DFT results

bare anatase TiO2(101), F atom (bonded to Mo, and to Ti of the surface; one of 2 alike) of intact adsorbed MoF6, coverage 0.86 per nm²
functional: r2SCAN+rVV10
remark: at best metastable, as a reacted form is lower
F–Mo bond length: 2.01 Å
F–Ti(surf) bond length: 2.06 Å
height along the surface normal, measured from the adsorbate-free slab's topmost heavy atom: 1.2 Å

hydroxyl-covered β-Ga₂O₃(010) slab with 5.8 terminal and 5.8 bridging OH per nm² of surface, F atom (bonded to Mo, and to Ga of the surface; one of 3 alike) of intact adsorbed MoF6, surface concentration Γ = 0.73 nm⁻²
functional: r2SCAN+rVV10
remark: at best metastable, as a reacted form is lower; a bond of the surface opens
F–Mo bond length: 2.07 Å
F–Ga(surf) bond length: 2.01 Å
height along the surface normal, measured from the adsorbate-free slab's topmost heavy atom: -0.2 Å